Simulation summary

1. Pt5Ge2Si3 (P4/mmm): DFT (PBEsol) lowest zone-center optical phonon frequency (negative if imaginary) -39.69 1/cm
2. tetragonal AgI, biaxially strained by +3% in the (001) plane: GFN1-xTB (tight binding) (remark: doubtful: it relaxed to a cell whose proportions differ from the given one's by over 8%) lowest zone-center optical phonon frequency (negative if imaginary) -36.30 1/cm
3. cadmium zinc sulfide (CdZnS2) (P3m1), biaxially strained by -0.5% in the (0001) plane: DFT (PBEsol) lowest zone-center optical phonon frequency (negative if imaginary) 35.56 1/cm
4. hexagonal WSi2 (P6222), biaxially strained by -3.6% in the (0001) plane: PET-OMat-S (machine-learned potential) lowest zone-center optical phonon frequency (negative if imaginary) 147.7 1/cm